Calculated properties

amorphous Ga-Zn oxide (Ga:Zn = 5:1), O atom (neighbours Ga at 1.82 Å (which has 4 O), Ga at 1.87 Å (4 O), Ga at 2.06 Å (5 O)), defect-free, quenched sample 3 by LAK ΔSCF on r2SCAN geometries (remark: not checked against measurements; a learned potential made the glass) -> XPS chemical shift ΔE_b of the O 1s level relative to its mean in the defect-free film 0.37 eV
Al(C₂H₅)₃* → Al(C₂H₅)₂* + C₂H₅* on Al-terminated Al₃Ta(110) with 17.2 preadsorbed Al atoms/nm², surface cell area 1.4 nm² by harmonic transition-state theory on rev-vdW-DF2 (remark: this method missed its lab check on clean surfaces' barriers; the surface itself rearranges; may be too fast, as any rise to the separated fragments isn't counted) -> 200 °C forward rate constant, log10(k/s⁻¹) 10.0, 300 °C forward rate constant, log10(k/s⁻¹) 10.4, 400 °C forward rate constant, log10(k/s⁻¹) 10.7, log10 of the reaction probability per gas-surface collision at 300 °C -0.1
monoclinic HfO₂ (P2₁/c), Nb-Si pair (Nb_Hf–Si_Hf), charge -1, spin 1, about C1 symmetry, nucleus: Nb with 7 O at 2.10 to 2.31 Å, part of the defect and with the most spin by DD-PBE0 on HSE06 geometries -> atomic spin population (Voronoi partitioning) 1.458 electrons
amorphous In-Zn-O with In:Zn = 1:3, O atom (neighbours Zn at 1.93 Å (which has 4 O), Zn at 2.03 Å (4 O), Zn at 2.11 Å (4 O), In at 2.15 Å (5 O); 2.37 Å from the defect) at an O vacancy with one H 3.5 Å away (charge -1; as H on metal; the missing O was bonded to 1 In and 3 Zn; the metals nearest to the vacant site are Zn at 1.5 Å, Zn at 2.0 Å, Zn at 2.1 Å, In at 2.1 Å and In at 3.5 Å) by r2SCAN (remark: not checked against measurements; a learned potential made the glass; it may ionize in a larger cell; metals trap two of the electrons, and in HSE06 such forms are almost never as stable as charge +1; without the cell's charged background, about 0.2 eV higher per unit of positive charge; with the core hole its sign may differ) -> O 1s binding energy shift without final-state effects, relative to the O average in the defect-free film -0.23 eV, O 1s BE shift (initial state only, same atom, defective minus pristine) -0.35 eV
TiSi (Pnma), Sn on Ti's site, rich limits set by the pure elements or spontaneous vacancies, ignoring other compounds by optB86b-vdW on r2SCAN geometries (remark: not checked against measurements) -> Sn impurity formation energy in the Ti-rich limit, referenced to bulk Sn 4.65 eV, Sn impurity formation energy in the Si-rich limit, referenced to bulk Sn 3.10 eV
LiF(100), reaction Li* + F* + H2O(g) → Li(OH)* + HF(g) at a top Li atom (originally bonded to 5 F), 1.18 nm² cell by ωB97M-V//r2SCAN+rVV10 (remark: not checked against measurements) -> ΔE_uptake of the ligand 0.97 eV
interstitial-type O defect near the boundary of non-crystalline HfO₂ on non-crystalline InGa₃Zn₂O₈, 0.4 Å into the amorphous InGa3Zn2O8 from interface 2, bonded to 1 Ga + 1 Hf + 1 O at charge 0, bonded to 1 Ga + 2 Hf + 1 Zn at charge -2 by TASK (remark: one site in one model; a metastable level in HSE06; the glass itself may hold the carrier; the same calculation in HSE06 missed its lab check) -> -1/-2 CTL referenced to the VBM of amorphous InGa₃Zn₂O₈ 0.64 eV
*Co(CO)₃ → *Co(CO)₂ + *CO on the Si-terminated (111) facet of CoSi₂ by optB88-vdW//rev-vdW-DF2 (remark: the same calculation in rev-vdW-DF2 missed its lab check; the barrier may be far too high, as the top wasn't joined to the reactant; no saddle, as the path falls straight to the products) -> energy barrier of the proposed pathway from the adsorbed reactant 0.61 eV